Relaxed structures from a DFT study of Zn on Al's site in Al4Sb3As (P-43m)

They can include metastable forms and reference structures, such as a clean host or a free molecule. Learned potentials proposed many of the starting structures, and made any amorphous part.

A periodic cell (Al23As6Sb18Zn, charge -1), relaxed in r2SCAN+rVV10 with forces of up to 0.11 eV/Å left:
48
Lattice="-6.0351 -6.0351 6.0351 -6.0351 6.0351 6.0351 -6.0351 0 -12.0703" pbc="T T T"
Sb -9.035 0.003 -9.061
Al -10.583 -1.45 -7.469
Al -7.461 1.486 -7.501
As -6.032 0.008 -6.051
As -12.056 -6.023 -6.026
Sb -9.081 -3.037 -5.996
As -12.064 -0.006 -6.034
Sb -9.052 3.024 -6.035
Zn -10.626 -4.591 -4.591
Al -13.498 -1.453 -4.556
Al -7.489 -1.451 -4.625
Al -4.586 1.447 -4.604
Al -10.62 1.453 -4.588
Sb -12.026 -3.035 -3.046
Sb -6.052 -3.013 -3.018
Sb -15.085 0.001 -3.005
Sb -9.052 -0.011 -3.02
Sb -3.018 0 -3.025
Sb -12.069 3.024 -3.021
Sb -6.032 3.013 -3.023
Al -4.585 -1.457 -1.452
Al -10.655 -1.446 -1.452
Al -7.482 1.443 -1.452
Al -10.598 4.602 -1.464
Al -13.532 1.487 -1.429
Sb -9.051 -3.011 -0.014
As -12.083 0.01 0.006
As -6.031 -0.003 -0.002
Sb -9.059 3.007 0.001
Al -7.478 -1.455 1.446
Al -4.575 1.444 1.44
Al -7.482 4.576 1.445
Al -13.535 -1.43 1.471
Al -10.635 1.448 1.454
Sb -6.031 -3.011 3.032
Sb -15.112 0.034 2.994
Sb -9.053 -0.004 3.019
Sb -6.027 3.008 3.013
Al -7.464 -4.614 4.6
Al -10.619 -1.458 4.596
Al -13.528 1.42 4.579
Al -7.476 1.444 4.594
Al -4.61 4.599 4.603
Sb -9.033 -3.016 6.038
As -12.067 -0.003 6.041
Sb -9.056 3.01 6.042
Al -10.625 1.444 7.496
Al -7.462 4.6 7.454

A periodic cell (Al23As6Sb18Zn, charge +1), relaxed in r2SCAN+rVV10 with forces of up to 0.10 eV/Å left:
48
Lattice="-6.0351 -6.0351 6.0351 -6.0351 6.0351 6.0351 -6.0351 0 -12.0703" pbc="T T T"
Sb -9.026 -0.007 -9.034
Al -7.47 1.478 -7.464
Al -10.599 -1.452 -7.435
Sb -9.029 -3.098 -5.971
As -12.063 -0.012 -6.023
As -6.04 0.026 -6.028
Sb -9.073 3.021 -6.041
Zn -10.716 -4.603 -4.674
Al -13.475 -1.464 -4.563
Al -7.477 -1.418 -4.612
Al -10.62 1.451 -4.589
Al -4.586 1.472 -4.588
Sb -12.011 -3.081 -3.014
Sb -6.035 -3.015 -3.028
Sb -15.075 -0.017 -3.008
Sb -9.055 -0.005 -3.021
Sb -3.026 0.001 -3.028
Sb -12.078 3.014 -3.031
Al -10.665 4.641 -1.466
Al -10.632 -1.443 -1.445
Al -4.594 -1.423 -1.444
Al -13.496 1.448 -1.44
Al -7.477 1.455 -1.448
Sb -9.043 -3.004 0.008
As -12.063 0 -0.011
As -6.03 0.007 0.007
Sb -9.066 3.033 -0.025
Al -13.533 -1.417 1.418
Al -1.447 -1.434 1.421
Al -10.63 1.45 1.438
Al -7.48 4.604 1.433
Al -7.46 -1.438 1.465
Al -4.559 1.439 1.453
Sb -12.078 -2.993 3.021
Sb -15.084 0.033 3.011
Sb -9.06 -0.002 3.005
Sb -6.04 2.993 2.988
Sb -6.027 -3.03 3.053
Al -7.481 -4.614 4.599
Al -10.607 -1.439 4.604
Al -7.475 1.437 4.585
Al -13.513 1.47 4.594
Al -4.613 4.584 4.572
Sb -9.03 -3.021 6.041
As -12.065 0.003 6.037
Sb -9.065 2.988 6.033
As -6.038 5.995 6.021
Al -10.622 1.443 7.502

A periodic cell (Al23As6Sb18Zn, charge +1, atomic moments summing to 1 μB), relaxed in r2SCAN+rVV10 with forces of up to 0.10 eV/Å left:
48
Lattice="-6.0351 -6.0351 6.0351 -6.0351 6.0351 6.0351 -6.0351 0 -12.0703" pbc="T T T"
Sb -9.037 -0.023 -9.02
Al -7.486 1.477 -7.466
Al -10.626 -1.469 -7.435
Sb -9.031 -3.089 -5.987
As -12.061 -0.001 -6.016
As -6.048 0.028 -6.022
Sb -9.073 3.035 -6.03
Zn -10.722 -4.608 -4.663
Al -13.479 -1.461 -4.57
Al -7.481 -1.438 -4.602
Al -10.619 1.457 -4.577
Al -4.596 1.468 -4.589
Sb -12.025 -3.081 -3.017
Sb -15.069 -0.019 -3.011
Sb -9.049 -0.009 -3.015
Sb -3.04 -0.001 -3.03
Sb -12.072 3.038 -3.024
Al -10.625 -1.451 -1.451
Al -13.499 1.447 -1.45
Al -7.478 1.455 -1.454
Al -10.662 4.657 -1.459
Al -4.592 -1.444 -1.442
Sb -9.039 -3.03 0.001
As -12.043 0.011 -0.016
As -6.038 -0.005 -0.008
Sb -9.049 3.054 -0.031
Al -13.502 -1.407 1.417
Al -1.452 -1.431 1.42
Al -4.588 1.42 1.449
Al -10.618 1.467 1.429
Al -7.476 4.607 1.442
Al -7.464 -1.44 1.455
Sb -12.078 -2.993 3.017
Sb -6.03 -3.034 3.036
Sb -9.048 0.011 3.011
Sb -15.088 0.054 2.98
Sb -12.072 3.008 3.012
Sb -6.038 2.998 3.001
Al -7.485 -4.617 4.582
Al -10.609 -1.44 4.605
Al -13.49 1.432 4.611
Al -7.471 1.443 4.601
Al -4.612 4.603 4.581
Sb -9.03 -3.042 6.049
Sb -9.059 3 6.038
As -6.056 6.017 6.006
As -12.048 -0.004 6.052
Al -10.609 1.442 7.499

A periodic cell (Al23As6Sb18Zn, charge +3), relaxed in r2SCAN+rVV10:
48
Lattice="-6.0351 -6.0351 6.0351 -6.0351 6.0351 6.0351 -6.0351 0 -12.0703" pbc="T T T"
Sb -9.051 -0.043 -8.987
Al -10.655 -1.493 -7.398
Al -7.525 1.468 -7.425
Sb -8.972 -3.16 -5.979
As -12.058 -0.016 -5.989
As -6.071 0.039 -5.995
Sb -9.112 3.046 -6.018
Zn -10.764 -4.631 -4.689
Al -13.465 -1.49 -4.571
Al -7.48 -1.44 -4.587
Al -10.622 1.452 -4.557
Al -4.622 1.492 -4.582
Sb -12.032 -3.143 -2.983
Sb -15.056 -0.038 -3.022
Sb -9.044 -0.017 -3.014
Sb -3.065 0.003 -3.037
Sb -12.069 3.057 -3.03
Al -10.601 -1.466 -1.459
Al -13.462 1.416 -1.486
Al -7.48 1.466 -1.462
Al -10.707 4.72 -1.461
Al -4.602 -1.429 -1.439
Sb -9.039 3.093 -0.057
Sb -9.029 -3.053 0.009
As -12.005 0.005 -0.046
As -6.05 -0.002 -0.02
Al -13.487 -1.377 1.364
Al -1.465 -1.402 1.419
Al -10.607 1.482 1.397
Al -7.464 4.646 1.443
Al -7.458 -1.42 1.452
Al -4.606 1.395 1.451
Sb -12.096 -2.961 3.02
Sb -6.032 -3.047 3.032
Sb -9.042 0.027 3.001
Sb -15.054 0.077 2.985
Sb -12.054 2.99 3.009
Sb -6.054 2.985 2.992
Al -7.5 -4.611 4.565
Al -10.6 -1.42 4.61
Al -13.444 1.441 4.642
Al -7.458 1.436 4.621
Sb -9.056 2.998 6.033
As -6.08 6.012 5.972
Sb -9.041 -3.063 6.051
As -12.02 0 6.067
Al -10.589 1.452 7.505
Al -10.654 -1.418 10.598

A periodic cell (Al23As6Sb18Zn, atomic moments summing to 0.5 μB), relaxed in r2SCAN+rVV10:
48
Lattice="-6.0351 -6.0351 6.0351 -6.0351 6.0351 6.0351 -6.0351 0 -12.0703" pbc="T T T"
Sb -9.038 -0.014 -9.037
Al -7.482 1.475 -7.48
Al -10.609 -1.469 -7.441
Sb -9.024 -3.077 -5.989
As -12.066 -0.009 -6.022
As -6.046 0.025 -6.031
Sb -9.07 3.024 -6.037
Zn -10.699 -4.597 -4.645
Al -13.492 -1.471 -4.563
Al -7.479 -1.44 -4.602
Al -10.619 1.45 -4.582
Al -4.588 1.464 -4.59
Sb -12.033 -3.056 -3.012
Sb -6.031 -3.01 -3.022
Sb -15.08 -0.011 -3.011
Sb -9.049 -0.002 -3.019
Sb -3.028 0.004 -3.024
Sb -12.073 3.026 -3.03
Al -10.625 -1.457 -1.454
Al -7.48 1.448 -1.451
Al -10.656 4.63 -1.466
Al -4.585 -1.445 -1.448
Al -13.503 1.449 -1.45
Sb -9.042 -3.011 0.005
As -12.053 0.006 -0.012
As -6.029 0.001 0
Sb -9.055 3.041 -0.025
Al -13.522 -1.427 1.417
Al -10.624 1.458 1.442
Al -7.482 4.594 1.445
Al -7.469 -1.447 1.458
Al -4.574 1.436 1.455
Sb -12.081 -2.998 3.018
Sb -6.031 -3.022 3.039
Sb -15.072 0.036 3.008
Sb -9.051 0.006 3.011
Sb -6.036 3.008 3.003
Al -7.48 -4.611 4.592
Al -10.613 -1.446 4.596
Al -7.476 1.444 4.591
Al -13.502 1.458 4.597
Al -4.61 4.589 4.582
Sb -9.041 -3.021 6.038
As -12.062 0.001 6.044
Sb -9.059 3.006 6.036
As -6.046 6.012 6.02
Al -10.616 1.447 7.498
Al -7.481 4.593 7.459

A periodic cell (Al47As12Sb36Zn, atomic moments summing to 0.5 μB), relaxed in r2SCAN+rVV10:
96
Lattice="6.0351 12.0703 6.0351 6.0351 6.0351 -12.0703 -6.0351 12.0703 -6.0351" pbc="T T T"
Sb 0.004 15.092 -15.089
Al 1.483 16.66 -13.542
Sb 3.033 9.046 -12.068
As 0.005 12.063 -12.067
Sb -3.01 15.081 -12.069
Sb 3.021 15.079 -12.067
As 0.021 18.094 -12.081
Sb 3.026 21.115 -12.074
Al 4.609 10.602 -10.603
Al 1.452 13.504 -10.617
Al 4.598 16.644 -10.625
Al -1.434 16.651 -10.629
Al 1.456 19.544 -10.627
Al 4.591 22.683 -10.626
Sb 3.036 6.028 -9.059
Sb 6.079 9.038 -9.077
Sb 3.026 18.094 -9.054
Sb 0.009 21.116 -9.052
Sb 6.042 21.117 -9.051
Sb 3.024 24.134 -9.052
Sb 0.005 9.043 -9.049
Sb -3.021 12.062 -9.037
Sb 3.018 12.057 -9.045
Sb -0.004 15.077 -9.044
Sb 6.041 15.073 -9.047
Al 4.623 7.478 -7.506
Al 1.444 10.615 -7.473
Al 7.47 10.603 -7.487
Al -1.466 13.512 -7.452
Al 4.591 13.504 -7.479
Al 1.451 16.648 -7.484
Al 7.487 16.647 -7.483
Al 4.592 19.545 -7.484
Al 1.451 22.688 -7.479
Al 7.491 22.682 -7.477
Al 4.597 25.583 -7.485
As 0.007 6.027 -6.031
Sb 3.032 9.042 -6.046
Sb -3.016 9.056 -6.033
As -0.006 12.059 -6.018
As 6.039 12.062 -6.027
Sb -3.035 15.072 -5.993
Sb 3.022 15.081 -6.03
Sb 9.053 15.073 -6.032
As 0.013 18.098 -6.033
As 6.041 18.099 -6.034
Sb 3.027 21.12 -6.031
Al 1.458 7.47 -4.588
Al -1.465 10.623 -4.556
Al 4.59 10.613 -4.588
Zn -4.608 13.476 -4.608
Al 1.448 13.509 -4.583
Al 7.483 13.509 -4.586
Al -1.447 16.64 -4.601
Al 4.593 16.653 -4.586
Al 10.638 16.655 -4.617
Al 1.454 19.544 -4.589
Al 7.494 19.546 -4.589
Al 4.59 22.691 -4.578
Sb 0.006 3.01 -3.004
Sb -3.013 6.028 -3.014
Sb 3.029 6.024 -3.02
Sb 0.007 9.041 -3.016
Sb -3.04 12.106 -3.047
Sb 3.02 12.059 -3.011
Sb -0.001 15.078 -3.012
Sb 6.041 15.084 -3.012
Sb -3.009 18.089 -3.011
Sb 3.022 18.099 -3.011
Sb 0.005 21.108 -3.02
Al -1.461 13.482 -1.464
Al 1.472 4.564 -1.428
Al -1.439 7.466 -1.442
Al 4.596 7.468 -1.447
Al 1.45 10.609 -1.441
Al 4.59 13.51 -1.445
Al 1.448 16.647 -1.447
Al 7.495 16.657 -1.449
Al -1.446 19.54 -1.449
Al 4.589 19.549 -1.44
Al 1.421 22.689 -1.436
As 0.009 6.023 0.004
Sb 3.027 9.038 0.002
As 0.003 12.062 -0.001
As 6.041 12.065 0.004
Sb 3.023 15.082 0.006
As 0.008 18.101 0.005
As 0.002 24.137 -0.002
Al 4.591 10.612 1.449
Al 1.446 13.506 1.442
Al 1.457 7.464 1.452
Al 7.486 13.512 1.456
Al 4.598 16.647 1.455
Al 1.453 19.552 1.45
Sb 3.014 12.064 3.012
Al 4.597 13.482 4.594

A periodic cell (Al47As12Sb36Zn, charge -1), relaxed in r2SCAN+rVV10:
96
Lattice="6.0351 12.0703 6.0351 6.0351 6.0351 -12.0703 -6.0351 12.0703 -6.0351" pbc="T T T"
Sb 0.002 15.103 -15.09
Al 1.478 16.678 -13.536
Sb 3.032 9.052 -12.069
As 0.001 12.072 -12.071
Sb 3.016 15.085 -12.073
As 0.002 18.11 -12.084
Sb 3.019 21.129 -12.086
Al 4.606 10.607 -10.592
Al 1.45 13.522 -10.621
Al -1.44 16.668 -10.63
Al 4.587 16.655 -10.627
Al 1.45 19.558 -10.638
Al 4.584 22.691 -10.628
Sb 3.032 6.038 -9.055
Sb 6.068 9.032 -9.075
Sb 0.001 9.055 -9.053
Sb 3.012 12.07 -9.055
Sb -0.003 15.089 -9.06
Sb 6.035 15.085 -9.055
Sb 3.018 18.109 -9.058
Sb 6.038 21.128 -9.053
Sb 3.02 24.144 -9.052
Sb -3.019 12.073 -9.039
Al 4.603 7.516 -7.5
Al 1.441 10.633 -7.475
Al 7.453 10.611 -7.496
Al 4.582 13.517 -7.484
Al -1.466 13.55 -7.467
Al 1.445 16.659 -7.49
Al 7.484 16.655 -7.485
Al 4.589 19.555 -7.485
Al 1.447 22.695 -7.484
Al 7.492 22.69 -7.476
Al 4.594 25.598 -7.488
Sb 3.018 3.02 -6.035
As 0 6.037 -6.034
Sb -3.02 9.068 -6.033
Sb 3.01 9.054 -6.038
As -0.014 12.075 -6.032
As 6.03 12.074 -6.03
Sb -3.04 15.066 -6.002
Sb 3.013 15.089 -6.035
Sb 9.048 15.083 -6.032
As 0.005 18.109 -6.04
As 6.038 18.107 -6.034
Sb 3.022 21.128 -6.035
Al 1.449 7.487 -4.585
Al -1.466 10.643 -4.558
Al 4.581 10.624 -4.59
Zn -4.598 13.51 -4.597
Al 1.433 13.523 -4.585
Al 7.477 13.519 -4.586
Al -1.461 16.646 -4.618
Al 4.586 16.659 -4.589
Al 10.634 16.67 -4.616
Al 1.449 19.553 -4.593
Al 7.494 19.556 -4.585
Al 4.585 22.703 -4.58
Sb 0.002 3.018 -3.003
Sb -3.016 6.037 -3.017
Sb 3.016 6.034 -3.024
Sb -0.003 9.05 -3.02
Sb 6.036 9.053 -3.023
Sb -3.04 12.106 -3.04
Sb 3.013 12.074 -3.018
Sb -0.016 15.094 -3.016
Sb 6.036 15.093 -3.013
Sb -3.015 18.089 -3.015
Sb 3.019 18.109 -3.016
Sb 0.004 21.118 -3.023
Al 4.586 7.481 -1.454
Al -1.463 13.494 -1.463
Al 1.442 16.656 -1.452
Al 7.491 16.668 -1.45
Al -1.455 19.551 -1.455
Al 1.478 4.572 -1.429
Al -1.441 7.479 -1.441
Al 1.443 10.62 -1.448
Al 4.585 13.519 -1.446
Al 4.583 19.563 -1.441
Al 1.42 22.705 -1.436
As 0.001 0 0.001
As 0.002 6.023 0.002
Sb 3.015 9.05 0
As 0.002 12.071 0.002
As 6.037 12.072 0.003
Sb 3.018 15.094 0.002
As 0.001 18.109 0
Al 4.586 10.619 1.448
Al 1.447 13.517 1.446
Al 1.449 19.563 1.449
Al 1.451 7.468 1.451
Al 7.485 13.522 1.458
Al 4.595 16.655 1.456
Sb 3.014 12.073 3.013
Al 4.599 13.491 4.6

A periodic cell (Al23As6Sb18Zn, charge +1, net moment 2 μB), relaxed in HSE06 with forces of up to 0.15 eV/Å left:
48
Lattice="-6.0351 -6.0351 6.0351 -6.0351 6.0351 6.0351 -6.0351 0 -12.0703" pbc="T T T"
Sb -9.041 -0.028 -9.021
Al -7.483 1.45 -7.463
Sb -9.015 -3.026 -6.005
As -12.072 0.022 -6.021
As -6.028 0.031 -6.018
Sb -9.054 3.043 -6.035
Zn -10.771 -4.631 -4.685
Al -7.461 -1.424 -4.577
Al -10.61 1.466 -4.577
Al -4.573 1.474 -4.582
Sb -12.035 -3.024 -2.992
Sb -15.063 -0.021 -2.996
Sb -9.049 0.004 -3.02
Sb -3.042 -0.01 -3.039
Sb -12.082 3.037 -3.021
Al -7.48 1.463 -1.46
Al -10.671 4.626 -1.454
Al -10.599 -1.438 -1.433
Al -4.589 -1.44 -1.444
Al -13.49 1.431 -1.437
Sb -9.03 -3.021 0.001
As -12.028 0.017 0.003
As -6.042 -0.004 -0.004
Sb -9.043 3.057 -0.033
Al -13.49 -1.426 1.412
Al -10.593 1.473 1.447
Al -7.479 4.591 1.446
Al -7.474 -1.448 1.458
Al -4.59 1.432 1.455
Sb -12.07 -2.991 3.016
Sb -6.042 -3.037 3.03
Sb -15.055 0.035 3.017
Sb -9.044 0.003 3.015
Sb -12.064 3.01 3.015
Sb -6.037 3.001 3.001
Al -7.511 -4.619 4.565
Al -10.601 -1.45 4.595
Al -4.638 -1.46 4.615
Al -13.474 1.448 4.625
Al -7.487 1.455 4.582
Al -4.606 4.571 4.571
Sb -9.039 -3.044 6.042
Sb -9.075 2.997 6.032
As -6.092 5.978 5.971
As -12.04 -0.013 6.058
Al -7.466 -1.455 7.464
Al -10.603 1.442 7.506
Al -7.506 4.577 7.46

A periodic cell (Al23As6Sb18Zn, net moment 1 μB), relaxed in HSE06:
48
Lattice="-6.0351 -6.0351 6.0351 -6.0351 6.0351 6.0351 -6.0351 0 -12.0703" pbc="T T T"
Sb -9.043 -0.018 -9.033
Al -7.495 1.478 -7.479
Al -10.612 -1.479 -7.442
Sb -9.006 -3.073 -5.992
As -12.066 -0.011 -6.018
As -6.05 0.028 -6.03
Sb -9.077 3.03 -6.038
Zn -10.715 -4.594 -4.649
Al -13.499 -1.476 -4.558
Al -7.476 -1.445 -4.592
Al -10.615 1.45 -4.579
Al -4.585 1.469 -4.59
Sb -12.044 -3.049 -2.998
Sb -6.024 -3.005 -3.017
Sb -15.081 -0.011 -3.01
Sb -9.049 -0.007 -3.017
Sb -3.034 0.002 -3.03
Sb -12.075 3.031 -3.037
Al -10.619 -1.462 -1.454
Al -13.5 1.45 -1.458
Al -7.484 1.454 -1.458
Al -10.666 4.629 -1.467
Al -4.579 -1.448 -1.445
Sb -9.04 -3.007 0.008
As -12.044 0.011 -0.014
As -6.034 0.003 -0.003
Sb -9.051 3.054 -0.029
Al -13.513 -1.433 1.406
Al -1.46 -1.448 1.422
Al -10.617 1.469 1.443
Al -7.482 4.593 1.449
Al -7.468 -1.45 1.462
Al -4.574 1.434 1.455
Sb -12.078 -2.992 3.016
Sb -6.033 -3.027 3.04
Sb -15.043 0.031 3.02
Sb -9.05 0.008 3.009
Sb -6.039 3.002 2.999
Al -7.492 -4.611 4.584
Al -10.607 -1.449 4.595
Al -7.477 1.443 4.59
Al -13.49 1.468 4.609
Al -4.614 4.584 4.573
Sb -9.041 -3.024 6.04
As -12.055 0 6.047
Sb -9.06 3.001 6.035
As -6.061 6.004 6.008
Al -10.611 1.449 7.503

A periodic cell (Al23As6Sb18Zn, charge -1), relaxed in HSE06:
48
Lattice="-6.0351 -6.0351 6.0351 -6.0351 6.0351 6.0351 -6.0351 0 -12.0703" pbc="T T T"
Sb -9.037 0.004 -9.06
Al -10.585 -1.452 -7.477
Al -7.47 1.486 -7.501
Sb -9.065 -3.022 -6.012
As -12.065 -0.004 -6.034
As -6.03 0.009 -6.048
Sb -9.053 3.023 -6.034
Zn -10.626 -4.592 -4.592
Al -13.506 -1.454 -4.554
Al -7.49 -1.45 -4.616
Al -10.617 1.456 -4.584
Al -4.582 1.451 -4.599
Sb -12.042 -3.021 -3.03
Sb -6.047 -3.013 -3.016
Sb -15.088 0.004 -3.005
Sb -9.051 -0.006 -3.018
Sb -3.019 0.001 -3.027
Sb -12.068 3.024 -3.022
Sb -6.029 3.013 -3.02
Al -4.582 -1.458 -1.456
Al -10.646 -1.448 -1.453
Al -7.486 1.447 -1.454
Al -10.596 4.596 -1.465
Al -13.531 1.485 -1.436
Sb -9.049 -3.01 -0.008
As -12.08 0.009 0.008
As -6.031 -0.002 -0.003
Sb -9.057 3.009 0.003
Al -4.571 1.447 1.444
Al -7.484 4.574 1.45
Al -7.481 -1.456 1.452
Al -13.535 -1.437 1.474
Al -10.63 1.451 1.457
Sb -6.032 -3.014 3.028
Sb -15.098 0.019 3.009
Sb -9.053 -0.002 3.019
Sb -6.028 3.006 3.012
Al -7.472 -4.611 4.592
Al -10.615 -1.459 4.592
Al -13.53 1.426 4.577
Al -7.48 1.445 4.589
Al -4.604 4.592 4.595
Sb -9.036 -3.017 6.036
As -12.067 -0.003 6.041
Sb -9.057 3.008 6.037
As -6.035 6.032 6.029
Al -10.62 1.446 7.498
Al -7.471 4.592 7.458

A periodic cell (Al23As6Sb18Zn, charge +1), relaxed in HSE06 with forces of up to 0.13 eV/Å left:
48
Lattice="-6.0351 -6.0351 6.0351 -6.0351 6.0351 6.0351 -6.0351 0 -12.0703" pbc="T T T"
Sb -9.038 -0.023 -9.025
Al -7.506 1.461 -7.452
Al -10.63 -1.487 -7.425
Sb -8.956 -3.112 -5.982
As -12.067 -0.015 -6.013
As -6.058 0.04 -6.012
Sb -9.093 3.032 -6.037
Zn -10.777 -4.595 -4.704
Al -13.483 -1.495 -4.569
Al -7.467 -1.436 -4.582
Al -10.617 1.443 -4.58
Al -4.587 1.483 -4.585
Sb -12.04 -3.071 -2.958
Sb -6.013 -3.001 -3.021
Sb -15.072 -0.026 -3.01
Sb -9.052 -0.006 -3.022
Sb -3.047 0.007 -3.034
Sb -12.075 3.032 -3.047
Al -13.469 1.418 -1.473
Al -7.485 1.454 -1.461
Al -10.714 4.649 -1.465
Al -10.597 -1.464 -1.446
Al -4.582 -1.434 -1.441
Sb -9.036 -3 0.022
As -12.021 0.011 -0.023
As -6.034 0.008 -0.002
Sb -9.05 3.071 -0.044
Al -1.472 -1.454 1.42
Al -13.511 -1.421 1.363
Al -10.613 1.472 1.443
Al -7.484 4.609 1.448
Al -7.459 -1.445 1.47
Al -4.572 1.432 1.458
Sb -12.091 -2.97 3.02
Sb -6.034 -3.031 3.049
Sb -9.048 0.012 3.003
Sb -6.046 3 2.985
Sb -15.005 0.021 3.062
Al -7.509 -4.612 4.571
Al -10.605 -1.436 4.595
Al -7.479 1.444 4.585
Al -13.465 1.507 4.633
Al -4.617 4.572 4.556
Sb -9.043 -3.02 6.032
Sb -9.066 2.995 6.032
As -6.087 5.975 5.979
As -12.051 0.006 6.053
Al -10.603 1.452 7.509

A periodic cell (Al23As6Sb18Zn, charge +1, net moment 2 μB), relaxed in DD-RSH-CAM with forces of up to 0.13 eV/Å left:
48
Lattice="-6.0351 -6.0351 6.0351 -6.0351 6.0351 6.0351 -6.0351 0 -12.0703" pbc="T T T"
Sb -9.04 -0.024 -9.022
Al -7.488 1.462 -7.462
Sb -9.003 -3.027 -6.011
As -12.069 0.015 -6.017
As -6.031 0.035 -6.022
Sb -9.062 3.041 -6.031
Zn -10.759 -4.629 -4.68
Al -13.499 -1.455 -4.592
Al -7.461 -1.42 -4.584
Al -10.613 1.464 -4.577
Al -4.578 1.474 -4.587
Sb -12.042 -3.027 -2.986
Sb -15.067 -0.017 -2.998
Sb -9.05 0 -3.019
Sb -3.044 -0.008 -3.042
Sb -12.078 3.037 -3.024
Al -7.48 1.461 -1.46
Al -10.67 4.634 -1.456
Al -10.608 -1.437 -1.434
Al -4.59 -1.44 -1.444
Al -13.489 1.436 -1.442
Sb -9.031 -3.021 0
As -12.031 0.018 0.002
As -6.043 -0.005 -0.007
Sb -9.044 3.055 -0.033
Al -1.472 -1.455 1.423
Al -13.49 -1.425 1.413
Al -4.589 1.427 1.449
Al -10.599 1.473 1.444
Al -7.477 4.595 1.445
Al -7.472 -1.445 1.458
Sb -12.069 -2.994 3.016
Sb -6.04 -3.034 3.033
Sb -15.044 0.026 3.023
Sb -9.046 0.006 3.016
Sb -12.067 3.01 3.015
Sb -6.036 2.995 2.998
Al -7.509 -4.619 4.564
Al -4.626 -1.46 4.619
Al -10.601 -1.449 4.599
Al -13.472 1.445 4.628
Al -7.482 1.451 4.588
Al -4.609 4.575 4.57
Sb -9.034 -3.044 6.044
Sb -9.075 2.993 6.033
As -6.099 5.973 5.964
As -12.039 -0.012 6.061
Al -10.607 1.442 7.509

A periodic cell (Al23As6Sb18Zn, net moment 1 μB), relaxed in DD-RSH-CAM:
48
Lattice="-6.0351 -6.0351 6.0351 -6.0351 6.0351 6.0351 -6.0351 0 -12.0703" pbc="T T T"
Sb -9.041 -0.015 -9.036
Al -7.496 1.478 -7.475
Al -10.611 -1.473 -7.444
Sb -8.998 -3.061 -6
As -12.067 -0.011 -6.018
As -6.047 0.03 -6.031
Sb -9.079 3.031 -6.037
Zn -10.715 -4.601 -4.651
Al -13.5 -1.472 -4.558
Al -7.471 -1.44 -4.594
Al -10.616 1.449 -4.58
Al -4.585 1.47 -4.592
Sb -12.05 -3.039 -2.989
Sb -6.025 -3.005 -3.017
Sb -15.082 -0.01 -3.008
Sb -9.049 -0.007 -3.017
Sb -3.036 0.001 -3.032
Sb -12.073 3.031 -3.038
Al -13.496 1.45 -1.459
Al -7.483 1.453 -1.457
Al -10.664 4.627 -1.463
Al -10.619 -1.457 -1.449
Al -4.581 -1.446 -1.444
Sb -9.038 -3.006 0.008
As -12.046 0.013 -0.011
As -6.035 0.003 -0.003
Sb -9.051 3.05 -0.026
Al -13.512 -1.434 1.408
Al -10.618 1.468 1.444
Al -7.481 4.594 1.448
Al -7.467 -1.449 1.462
Al -4.574 1.433 1.451
Sb -12.076 -2.993 3.017
Sb -6.034 -3.025 3.041
Sb -15.035 0.021 3.032
Sb -9.05 0.008 3.009
Sb -6.04 2.998 2.995
Al -7.496 -4.613 4.581
Al -10.607 -1.448 4.595
Al -7.477 1.442 4.59
Al -13.486 1.467 4.612
Al -4.616 4.58 4.568
Sb -9.04 -3.022 6.039
As -12.054 0 6.049
Sb -9.064 2.998 6.034
As -6.071 5.993 5.997
Al -10.614 1.449 7.504
Al -7.498 4.583 7.455

A periodic cell (Al23As6Sb18Zn, charge -1), relaxed in DD-RSH-CAM:
48
Lattice="-6.0351 -6.0351 6.0351 -6.0351 6.0351 6.0351 -6.0351 0 -12.0703" pbc="T T T"
Sb -9.037 0.006 -9.062
Al -10.586 -1.448 -7.479
Al -7.472 1.486 -7.498
Sb -9.056 -3.011 -6.019
As -12.066 -0.004 -6.034
As -6.028 0.011 -6.05
Sb -9.055 3.024 -6.032
Zn -10.63 -4.596 -4.596
Al -13.508 -1.45 -4.555
Al -7.484 -1.444 -4.615
Al -10.617 1.454 -4.585
Al -4.581 1.451 -4.6
Sb -12.048 -3.01 -3.02
Sb -6.047 -3.012 -3.015
Sb -15.088 0.005 -3.004
Sb -9.05 -0.006 -3.018
Sb -3.021 -0.001 -3.029
Sb -12.067 3.024 -3.023
Sb -6.027 3.011 -3.019
Al -4.583 -1.457 -1.455
Al -7.485 1.446 -1.453
Al -10.596 4.593 -1.461
Al -10.646 -1.443 -1.448
Al -13.528 1.486 -1.438
Sb -9.047 -3.009 -0.008
As -12.081 0.011 0.011
As -6.031 -0.002 -0.003
Sb -9.056 3.007 0.005
Al -4.572 1.446 1.442
Al -7.484 4.574 1.449
Al -7.481 -1.455 1.452
Al -13.531 -1.44 1.474
Al -10.63 1.45 1.459
Sb -6.033 -3.012 3.029
Sb -15.088 0.012 3.02
Sb -9.053 -0.002 3.019
Sb -6.03 3.004 3.009
Al -7.476 -4.612 4.587
Al -10.615 -1.458 4.592
Al -13.525 1.426 4.583
Al -7.479 1.444 4.589
Al -4.606 4.587 4.59
Sb -9.036 -3.016 6.035
As -12.064 -0.004 6.043
Sb -9.06 3.006 6.036
As -6.046 6.021 6.018
Al -10.622 1.446 7.499
Al -7.476 4.588 7.457
